r2SCAN gives a Cu dopant on a Mo site (CuMo) in β-molybdenum diboride [R-3m] (on 1 of 8 sublattice sites) an electronic DOS in a window of about ±0.4 eV centered on the Fermi energy of 0.284 states/eV per atom. LDA predicts that a neutral Ta vacancy defect (Va(Ta)) (next to 1 Al, 12 Cr and 3 Ta) in AlCr₇VTa₃ [P3m1] (36-atom host supercell) has an electronic DOS in a window of about ±0.4 eV centered on the Fermi energy of 0.958 states/eV per atom. BEEF-vdW predicts that Al₂Ga₆SrBa [P4mm] (remark: doubtful) has an electronic DOS in a window of about ±0.4 eV centered on the Fermi energy of 0.300 states/eV per atom. HSE06 gives a neutral Au vacancy defect (VAu) (site 1 of 4) in ZnAu₉Mg₂ [P4/mmm] (24-atom host supercell) an electronic DOS in a window of about ±0.4 eV centered on the Fermi energy of 0.219 states/eV per atom. LDA predicts that Cu₃La₂Si [P6₃/mmc] has an electronic DOS in a window of about ±0.4 eV centered on the Fermi energy of 0.462 states/eV per atom. rMS-RPBEl gives an Al dopant on a Pt site (AlPt) (site 1 of 2) in Pt₄Rh₇Ru [P-3m1] (25% Al substitution) an electronic DOS in a window of about ±0.4 eV centered on the Fermi energy of 1.174 states/eV per atom. r2SCAN predicts that a Si dopant on a Ge site (SiGe) in Al₂BaGe₂ [I4/mmm] (on 1 of 10 sublattice sites) has an electronic DOS in a window of about ±0.4 eV centered on the Fermi energy of 0.207 states/eV per atom. r2SCAN+SOC gives a Nb dopant on a Pd site (NbPd) in δ-Al₃Pd₂ [P-3m1] (on 1 of 18 sublattice sites) an electronic DOS in a window of about ±0.4 eV centered on the Fermi energy of 0.306 states/eV per atom. PBEsol predicts that a W dopant on a Cr site (WCr) in Ru₃Cr [P-6m2] (on 1 of 9 sublattice sites) has an electronic DOS in a window of about ±0.4 eV centered on the Fermi energy of 1.019 states/eV per atom. r2SCAN predicts that a neutral Se vacancy defect (Va(Se)) (site 4 of 4) in a sheet of V₃WSe₈ (36-atom host supercell) has an electronic DOS in a window of about ±0.4 eV centered on the Fermi energy of 0.318 states/eV per atom, a DOS spin polarization near E_F of -5.59 %, a total magnetization of the cell of 6.846 μ_B and a largest local spin magnetic moment μ_spin of 0.996 μ_B. HSE06 predicts that Sn₆LaMg [P4/mmm] has an electronic DOS in a window of about ±0.4 eV centered on the Fermi energy of 0.380 states/eV per atom. HSE06 gives a Sn dopant on an As site (SnAs) in Sc₄GeAsTe₂ [P2/m] (on 1 of 4 sublattice sites) an electronic DOS in a window of about ±0.4 eV centered on the Fermi energy of 0.242 states/eV per atom. MS-PBEl predicts that a neutral O vacancy defect (VO) in RuLaK₂O₆ [Fm-3m] (30-atom host supercell) has an electronic DOS in a window of about ±0.4 eV centered on the Fermi energy of 0.566 states/eV per atom. BLYP gives a neutral Ag vacancy defect (VAg) (site 1 of 2) in Ag₃Pt₁₃ [P-6m2] (48-atom host supercell) an electronic DOS in a window of about ±0.4 eV centered on the Fermi energy of 1.114 states/eV per atom. HSE06 predicts that a S dopant on a N site (SN) (site 2 of 2) in In₄N₂PAs [R3m] (on 1 of 8 sublattice sites) has an electronic DOS in a window of about ±0.4 eV centered on the Fermi energy of 0.068 states/eV per atom. MS0 gives Hf4S2Se5Te [P3m1] an electronic DOS in a window of about ±0.4 eV centered on the Fermi energy of 0.143 states/eV per atom.